Calculated properties

Crystal & Space group & System & Theory & Surface energy [J/m^2] \\
\hline
Sr4Zn & I4/mmm & (001) surface & DFT (r2SCAN) & 0.4 \\
Ti₂Ce₅O₁₂(310) & C2/m & - & DFT (r2SCAN) & 1.0 \\